Simulation summary

compound & space group & system & functional & nearest-neighbor P–Al distance (2 Al atoms) [Å] & spring constant along the P–Al axis for each of the 2 nearest Al atoms [eV/Å²] & P–Al distance (3rd to 4th nearest Al atoms) [Å] & P–Al bond-stretching force constant k (3rd–4th closest Al atoms) [eV/Å²] \\
\hline
alpha-Al2O3 & R-3c & P on O's site, neutral, 1 unpaired electron & DFT (PBEsol) & 2.11 & 18.3 & 2.23 & 9.8 \\